Calculated properties

- reaction Hhfac* → hfac* + H* on Ru(0001), Hhfac: hexafluoroacetylacetone (enol), hfac: hexafluoroacetylacetonate: rev-vdW-DF2 (remark: this method missed its lab check) activation energy from the adsorbed reactant 0.73 eV, TS energy vs. gas-phase reactant -1.54 eV
- CHCHCCHCH(ads) → CHCHC(ads) + C$_2$H$_2$(ads) on Mo(110): r2SCAN+rVV10//rev-vdW-DF2 (remark: the same calculation in rev-vdW-DF2 missed its lab check) activation energy from the adsorbed reactant 0.61 eV
- the reaction cyclo[CCCH2CH2CCHCH2CH]* → cyclo[CCCH2CH2CCCH2CH]* + H* on Ir(111): r2SCAN+rVV10//rev-vdW-DF2 (remark: the same calculation in rev-vdW-DF2 missed its lab check) activation energy from the adsorbed reactant 0.62 eV
- reaction AlH(iPr-amd)* → AlH* + iPr-amd* on Al-terminated θ-CuAl2(001), iPr-amd: N,N'-diisopropylacetamidinate: RPBE//rev-vdW-DF2 (remark: the saddle has no imaginary mode on a rigid slab) activation energy from the adsorbed reactant 1.17 eV
- the reaction Ru(C2H5)Cl3* → RuCl3* + C2H5* on Al-terminated RuAl(100): rev-vdW-DF2 (remark: this method missed its lab check) activation energy from the adsorbed reactant 1.43 eV
- reaction Ti(N(CH3)2)(NH)* → Ti(HN(CH3)2)N* on N/Ti-terminated TiN(100): RPBE//rev-vdW-DF2 activation energy from the adsorbed reactant 1.59 eV
- RhCl(PF$_3$)* → RhCl* + PF$_3$* on Rh(111) precovered with 6.0 O atoms/nm², 1.01 nm² surface supercell: r2SCAN+rVV10//rev-vdW-DF2 (remark: the same calculation in rev-vdW-DF2 missed its lab check on clean surfaces' barriers; the barrier may be too high, as the path starts above the reactants' lowest state; the layer rearranges into a higher form than its reference, and a lower one may exist; the barrier may be too low, as DFT didn't follow the whole path; the slab's lower magnetic state isn't used) activation energy from the adsorbed reactant 0.79 eV, activation energy of the reverse reaction from the separately adsorbed products 1.34 eV, ΔΔE_TS (covered − clean, each vs. gas phase) 1.32 eV
- CH$_2$CHCCH* → CHCHCCH* + H* on Cu(111): rev-vdW-DF2 (remark: this method missed its lab check) activation energy from the adsorbed reactant 1.28 eV, TS energy vs. gas-phase reactant -0.15 eV